Simulation summary

am-InGaZnO$_{4}$, In atom (bonded to 5 O; 3.55 Å from the defect) at interstitial H (charge -1; as a hydroxyl; nearest metals Zn at 2.3 Å, Ga at 2.3 Å, In at 2.6 Å, Ga at 2.7 Å and Ga at 3.2 Å) by HSE06 on r²SCAN geometries (remark: such values missed their lab check, which had only other elements; a learned potential made the glass; it may ionize in a larger cell; metals trap two of the electrons, and in HSE06 such forms are almost never as stable as charge +1; includes a lasting rearrangement of the glass) -> indium-115 quadrupolar coupling C_Q 267 MHz
free-standing ZrO$_{2}$ slab (parent phase: monoclinic P21/c, orientation: ($\bar{1}$11), cation layers: 5), surface loading of 4 H$_{2}$O for every 44 Å² of each face by r²SCAN+rVV10 (remark: this method missed its lab check) -> surface formation energy (mean of both faces, relative to the crystal and free H2O at 0 K) -0.39 J m⁻², adsorption energy per H$_{2}$O relative to the bare film (negative if favorable) -1.216 eV
clean W(110), ordered monolayer of the thiol C6H5F9S (R-SH → RS* + ½ H2, R = 1H,1H,2H,2H-perfluorohexyl), surface density 2.36 molecules per nm², 1 in each cell by optB88-vdW on rev-vdW-DF2 geometries (remark: this kind of calculation missed its lab check; such changes were mostly too negative; noisy by about 0.05 eV) -> work function change upon coating -1.03 eV
short-circuited NiSi$_{2}$(111)/Al$_{0.67}$Sc$_{0.33}$N(0001)/NiSi$_{2}$(111) capacitor with a wurtzite film and Si-terminated electrodes, 8 cation planes thick, ordered alloy with zigzag chains of the rarer cation, fluorite-type NiSi2 strained to fit the film, abrupt single-domain model, polarized from bottom to top, with one N vacancy in the outermost layer at the bottom interface, one per 83 Å², neutral cell, planes counted from the interface that the polarization points away from by r²SCAN+rVV10 (remark: not checked against measurements) -> local cation–anion polar displacement normal to the interface at cation plane 7 0.50 Å, local cation–anion polar displacement normal to the interface at cation plane 8 0.54 Å
Si-I, B–O defect pair (B$_{Si}$–O$_{i}$), charge -1, C1 but nearly Cs symmetry, atom: the defect's B, with 4 Si as neighbours by r2SCAN -> Einstein frequency along the stiffest axis (all other atoms fixed) 627 cm^-1, ν̃_E (intermediate-stiffness axis, all other atoms fixed) 593 cm^-1, Einstein wavenumber along the softest principal axis (all other atoms fixed) 549 cm^-1
HfCl4 adsorbed on hydroxylated bixbyite Y2O3(111), with 3.1 bridging OH per nm², coverage 0.52 per nm², intact by r²SCAN+rVV10 (remark: at best metastable, as a reacted form is lower in r2SCAN+rVV10; a bond of the surface opens) -> minimum Cl-Y distance between adsorbate Cl and surface Y 2.90 Å, minimum Hf-O distance between adsorbate Hf and surface O 2.02 Å, shortest hydrogen bond donated by surface O-H groups, H···Cl distance 2.41 Å, maximum change in Hf–Cl bond length upon adsorption 0.279 Å
F-doped stepped Rh(211) (one dopant atom on the Rh site 2.2 Å below the surface) by rev-vdW-DF2 -> F z-coordinate relative to the top atoms of the clean slab (positive towards vacuum) -2.76 Å, displacement Δr of F from its nominal lattice site 0.56 Å, closest fluorine–rhodium contact distance 2.28 Å, Bader charge on F -0.66 e, greatest distance moved by a host atom 0.11 Å
the aqueous cleavage of the Si-N bond of Si(NH2)3-NH2 (a cluster model of silicon nitride) by HF with acetic acid, 3 further explicit waters, etchant at 1 mol/L, its parts already together, associative path by ωB97M-V/C-PCM//B3LYP-D4 (remark: this method missed its lab check) -> relative Gibbs energy of the pre-reactive complex (25 °C, separated reactants as zero) -2.1 kJ/mol, Gibbs free energy of the first transition state (Si-F bond formation) relative to the separated reactants at 25 °C 11.6 kJ/mol, free energy of intermediate 1 (adduct) at 25 °C with respect to the separated reactants -33.5 kJ/mol, second-intermediate free energy referenced to the free reactants (adduct, 25 °C) -61.9 kJ/mol, Gibbs free energy of the third intermediate (adduct) relative to the separated reactants at 25 °C -24.0 kJ/mol, ΔG$_{IM4}$ relative to the sum of the isolated reactants (adduct, T = 25 °C) -49.0 kJ/mol
scandium impurity at the (10$\bar{1}$2)[1$\bar{2}$10] symmetric tilt boundary in hexagonal close-packed ruthenium, one Ru atom replaced by solute per 0.69 nm² of GB, 1.3 Å from the boundary plane by r2SCAN (remark: this method missed its lab check) -> energy of the segregated solute minus that of the solute on a substitutional site in bulk Ru -0.38 eV
amorphous Ga-Zn mixed oxide with a molar Ga-to-Zn ratio of 2:1, O atom (neighbours Ga at 1.80 Å (which has 3 O), Zn at 1.98 Å (5 O), Zn at 1.98 Å (5 O); 2.04 Å from the defect) at an O vacancy holding one H (charge 0; as H on metal; the missing O was bonded to 2 Ga and 1 Zn; nearest metals Ga at 1.6 Å, Ga at 1.8 Å, Zn at 2.1 Å, Ga at 3.2 Å and Ga at 3.3 Å) by LAK on r²SCAN geometries (remark: a learned potential made the glass; this form is never the stable one in HSE06) -> local s spin magnetization inside the PAW sphere 0.003 electrons, p-electron spin moment of the atom within its PAW sphere 0.069 electrons
orthorhombic PtSi (space group Pnma, no. 62), disorder due to antisite defects, chemical long-range order 0.76 on a scale from 0 for random to 1 for ordered by PBEsol (remark: the perfect host distorts too; the lattice partly rebuilt itself on relaxing; a cell changed shape, which a film might not allow) -> mass per unit volume 12.2 g/cm3, volume change relative to the perfect crystal with the same number of lattice sites (uncertainty at least 0.5 percentage points) 1.6 %
Si dangling bond (backed by two Si and one O) with B in place of the Si near the interface of HfO2 on Si(001), 0.5 Å deep in Si, interface 1, top HfO$_{2}$/Si(001) interface by HSE06 (remark: one site in one model; shallow levels aren't counted) -> charge state of lowest formation energy over the whole Si band gap 0.00 e
4H-SiC, P–C defect pair (P$_{Si}$–C$_{i}$), 4H polytype, charge 0, Cs symmetry, atom: the defect's P, with 4 C as neighbours by r2SCAN -> on-site force constant along the stiffest axis (all other atoms fixed) 46.3 eV/Å², on-site IFC (intermediate axis, other atoms fixed) 28.9 eV/Å², on-site force constant along the softest direction (all other atoms fixed) 28.3 eV/Å²
the gas-phase dissociation W(OMe)4⁻ → W(OMe)3 + OCH3⁻ by ωB97M-V//ωB97X-D3(BJ) (remark: not checked against measurements) -> energy of dissociation at 0 K 2.95 eV
an isolated pair of neutral He and Al atoms, lowest electronic state found by scalar-relativistic r²SCAN -> relative energy E$_{rel}$ of the second-lowest vs. the lowest electronic configuration found at 0.35 Å 0.75 eV, relative energy E$_{rel}$ of the second-lowest vs. the lowest electronic configuration found at 0.4 Å 0.27 eV, relative energy E$_{rel}$ of the second-lowest vs. the lowest electronic configuration found at 0.45 Å 0.26 eV, relative energy E$_{rel}$ of the second-lowest vs. the lowest electronic configuration found at 0.5 Å 0.66 eV, relative energy E$_{rel}$ of the second-lowest vs. the lowest electronic configuration found at 2.2 Å 0.81 eV, relative energy E$_{rel}$ of the second-lowest vs. the lowest electronic configuration found at 2.4 Å 0.55 eV
thiophene adsorbed on amorphous Si3N4 with 4.3 NH2 and 4.3 NH per nm², molecularly adsorbed at 0.86 per nm² by rev-vdW-DF2//r²SCAN+rVV10 (remark: not checked against measurements; one small patch, and a learned potential made the glass; the surface is metastable, as it has a lower form) -> adsorption energy (negative if bound) -0.49 eV
reaction RuH(CO)$_{2}$⁺(g) → Ru(CO)$_{2}$(g) + H⁺(g) by ωB97M-V//ωB97X-D3(BJ) (remark: not checked against measurements) -> energy of dissociation at 0 K 8.92 eV
gas-phase reaction InCl3 + HF → InFCl2 + HCl by CCSD(T)//ωB97M-V (remark: not checked against measurements; the saddle lies below the separated products; the barrier from the reactants' complex may be much higher) -> one-step barrier height in enthalpy at 298 K with respect to the free reactants 12.2 kJ/mol
p(2×1)-O/Mo(110) (0.5 ML, threefold hollow), O atom (in O4Ru; bonded to Ru, and to 2 Mo of the surface) of reacted RuO4 (split into O3Ru (on Mo) and O (on Mo)), surface coverage 0.89 nm⁻² by r²SCAN ΔSCF on r²SCAN+rVV10 geometries (remark: not checked against measurements; other products may be lower) -> O 1s binding energy shift relative to O bonded to Ru in gas-phase RuO$_{4}$ (work function of the adsorbate-free surface added) -4.13 eV, initial-state contribution to the oxygen 1s chemical shift from oxygen bonded to ruthenium in RuO$_{4}$ vapour, corrected by adding the adsorbate-free substrate's work function -1.12 eV, final-state term of ΔBE(O 1s) vs. O bonded to Ru in gas-phase RuO$_{4}$, after adding the work function Φ of the adsorbate-free surface -3.01 eV
amorphous phase of In-Ga-Zn-O with 10:1:1 cation stoichiometry, O atom (bonded to 4 In; 3.05 Å from the defect) at an O vacancy (charge +2; the missing O was bonded to 3 In; nearest metals In at 2.3 Å, In at 2.5 Å, In at 3.0 Å, In at 3.2 Å and In at 3.5 Å) by HSE06 on r²SCAN geometries (remark: such values missed their lab check; a learned potential made the glass) -> NQCC C_Q for ¹⁷O -1.40 MHz
GaSb (space group F-43m), Be on Ga's site at the intrinsic stacking fault on (111), charge -1 by r2SCAN (remark: not checked against measurements) -> dopant segregation energy at the site closest to the fault plane, taken from the side of the polar fault with the lower dopant energy, negative values meaning segregation is favored 0.051 eV, dopant segregation energy at the most favorable site near the fault, taken from the side of the polar fault with the lower dopant energy, negative values meaning segregation is favored 0.016 eV
Ti-site co-substituted SrTiO$_{3}$ perovskite (1 Ga + 1 Ta, 4-f.u. cell), lowest-energy config. found, stress = 0, SG P4, pseudocubic a ≤ b ≤ c by PBEsol (remark: the same calculation in PBEsol on the r2SCAN+rVV10 structure missed its lab check) -> optical relative permittivity parallel to a 5.33, bb component of the electronic dielectric tensor 5.33, clamped-ion dielectric constant in the c direction 5.34
CH$_{3}$C(CH$_{3}$)(O)NC(CH$_{3}$)N_ads on copper (111) by r²SCAN+rVV10//rev-vdW-DF2 (remark: the same calculation in rev-vdW-DF2 missed its lab check) -> reaction energy of formation from gaseous CH$_{4}$, NH$_{3}$, H$_{2}$O and H$_{2}$ 5.84 eV
amorphous HfO$_{2}$ film surface with an areal OH density of 6.7/nm², reaction O-H* + Ru(EtCp)2 → O-Ru(EtCp)* + EtCpH (Ru(EtCp)2 = bis(ethylcyclopentadienyl)ruthenium), cell footprint 1.19 nm² by r²SCAN+rVV10 (remark: this method missed its lab check on barriers; crowded by its periodic images; one patch of a glass that a learned potential made) -> reaction barrier from the adsorbed state 2.07 eV